Calculated properties

rev-vdW-DF2 predicts that Sb at the Ge site of monolayer GeSe in its puckered, phosphorene-type phase (free-standing) (remark: not checked against measurements) has a formation energy when neutral (from solid Sb and diamond-structure Ge) of 0.95 eV.

rev-vdW-DF2 predicts that the reaction SiHN(CH3)2* → N(CH3)2* + SiH* on Si-terminated TaSi2(10-12) has a nitrogen-silicon distance in the activated complex (bond being broken) of 2.46 Å, an absolute value of the transition-state imaginary frequency, frozen slab of 95 cm⁻¹, a q_Bader(ads) at the TS of -0.76 e and a zero-point energy correction to the forward activation energy of -0.04 eV.

scalar-relativistic r²SCAN gives the isolated neutral Ni–Bi diatomic system (lowest electronic state found, relative to the separated-atom limit) (remark: not checked against measurements) an interaction energy at a separation of 0.8 Å of 504.2 eV and an interaction energy at a separation of 0.9 Å of 311.4 eV.

HSE06 predicts that a regular Si-O bond near the interface of amorphous ZrO2 on amorphous SiO2 (1.4 Å into the amorphous SiO2 from interface 1, total charge 0, reaction: Si-O + H2 → Si-H + H-O) (remark: one path at one site in one model; not checked against measurements) has an initial-state energy, EIS, with the lone neutral site and H2 in the gas phase as the energy zero of 0.08 eV and an apparent reaction barrier measured from the isolated neutral site and gaseous H2 of 4.08 eV.

r²SCAN on r²SCAN+rVV10 geometries predicts that a surface Al atom (bonded to 3 N, and to N of the adsorbate; 0.1 Å below the adsorbate-free surface's top heavy atom) beside intact adsorbed NF3 on pristine AlN (10-10) facet (adsorption density 1.08 nm⁻²) (remark: at best metastable, as a reacted form is lower) has an Al Bader charge (ground state) of 2.38 e and a Bader atomic charge q(Al) in the core-hole final state, hole charge counted of 2.62 e.

transition-state theory on rev-vdW-DF2//r²SCAN+rVV10 gives the reaction O-Ta(NMe2)4* + H2O → O-Ta(NMe2)3(OH)* + HNMe2 (co-reactant's ligand exchange; following O-H* + Ta(NMe2)5 → O-Ta(NMe2)4* + HNMe2; the grafted Ta is bonded to one O of the surface) on α-cristobalite SiO2(101) with single silanols (one OH per surface Si) at 4.9 per nm² (lateral cell area of 1.63 nm²) (remark: r2SCAN+rVV10 missed its lab check on barriers) a base-10 logarithm of the rate constant (s⁻¹) at 400 °C, with the adsorbed state as the initial state of 10.4.

ωB97M-V with measured sublimation enthalpies gives the reaction Ru(MeCp)2(g) + 10/3 HCHO(g) → Ru(s) + 6 C2H2(g) + 10/3 CO(g) + 13/3 H2(g) (remark: this method missed its lab check) an enthalpy change of the reaction at 298 K of 12.97 eV.

LDA predicts that wurtzite GaN containing 33.3 at.% indium relative to total cations (film orientation (0001), -3% biaxial strain, single quasi-random Ga32In16N48 supercell, mono-domain) (remark: not checked against measurements) has a piezoelectric tensor component e33 of 0.63 C/m2, a piezoelectric tensor component e31 of -0.80 C/m2, a piezoelectric tensor component e15 of -0.54 C/m2 and an effective thin-film piezoelectric coefficient e31,f of -0.99 C/m2.